Y3IrBr3 (space group P21/m) | r2SCAN+rVV10 | E_form -1.58 eV atom⁻¹
KBr3 (potassium tribromide) (space group Pa-3) | r2SCAN+rVV10 | E_form -1.02 eV atom⁻¹
SrClF (strontium chloride fluoride) (space group P-62m) | r2SCAN | E_form -3.49 eV atom⁻¹
CaLaRuZn4 (space group P4/nmm) | r2SCAN+rVV10 | E_form -0.29 eV atom⁻¹
MgPt2Al2 (space group P-3m1) | PBEsol | E_form -0.88 eV atom⁻¹
ScRu2Si2 (space group Pbcm) | r2SCAN | E_form -0.86 eV atom⁻¹
YCuGa3 (space group I4mm) | PBEsol | E_form -0.53 eV atom⁻¹
Rb2TiNF3 (space group Imm2) | r2SCAN | E_form -2.61 eV atom⁻¹
Pd3AuTl2Se (space group P4/nmm) | r2SCAN+rVV10 | E_form -0.27 eV atom⁻¹
NaCa3F6 (space group R-3m) | rev-vdW-DF2 | E_form -3.62 eV atom⁻¹
ordered Fe3Sn0.5Ge0.5 (space group P4/mmm) | r2SCAN | E_form 0.02 eV atom⁻¹
Li2HPO4 (dilithium phosphate) (space group Pmn21) | PBEsol | E_form -2.15 eV atom⁻¹
NaSr2ReO6 (space group I4/m) | r2SCAN | E_form -2.51 eV atom⁻¹
Li3CoF5 (space group P3) | HSE06 | E_form -2.86 eV atom⁻¹
LuHfO3F (space group P-1) | r2SCAN | E_form -3.93 eV atom⁻¹
P2S (space group C2221) | r2SCAN+rVV10 | E_form 0.00 eV atom⁻¹; vs expt.: P4S2 (phase not stated): formation enthalpy = -104 kJ/mol (298 K)
KTl2 (space group P63/mmc) | r2SCAN | E_form -0.16 eV atom⁻¹
CsGaO2 (space group C2/c) | r2SCAN | E_form -1.91 eV atom⁻¹
Ti4GaN2H (space group P3m1) | PBEsol | E_form -1.30 eV atom⁻¹
LaTaON2 (space group I212121) | r2SCAN | E_form -2.23 eV atom⁻¹
Lu2Ir2Te (space group R-3m) | r2SCAN | E_form -1.08 eV atom⁻¹
PdPtCl6 (space group P-1) | r2SCAN+rVV10 | E_form -0.62 eV atom⁻¹
ordered In0.4Ga0.6 (space group I4mm) | r2SCAN | E_form 0.07 eV atom⁻¹
LuNiPb (space group F-43m) | r2SCAN | E_form -0.44 eV atom⁻¹
Pt2InSb (space group P-3m1) | r2SCAN | E_form -0.55 eV atom⁻¹
CuAuS (space group Cmcm) | HSE06 | E_form -0.12 eV atom⁻¹
LuHSe (space group P-6m2) | r2SCAN | E_form -1.52 eV atom⁻¹
ScNb7 (space group P4/mmm), spin polarisation off | r2SCAN | E_form 0.08 eV atom⁻¹
Cu2MnHfS4 (space group Pm) | r2SCAN+rVV10 | E_form -1.03 eV atom⁻¹
Li2PdH4 (space group Cmce) | r2SCAN | E_form -0.35 eV atom⁻¹
PaSnN3 (space group R3c) | optB86b-vdW | E_form -0.81 eV atom⁻¹
Zr5Ga3 (space group P63/mcm) | r2SCAN | E_form -0.58 eV atom⁻¹